Calculated properties

reaction Si3H8* → SiH3SiH2* + SiH3* on Ni-terminated δ-Ni2Si(100) (axes b < a < c) precovered with 5.7 Cl per nm², lateral cell area: 1.05 nm² / optB88-vdW//rev-vdW-DF2 (remark: the same calculation in rev-vdW-DF2 missed its lab check on clean surfaces' barriers; an adsorbed state may be short-lived; it may split as it lands; only an estimate, as no saddle converged) / forward activation barrier from the adsorbed reactant: 0.89 eV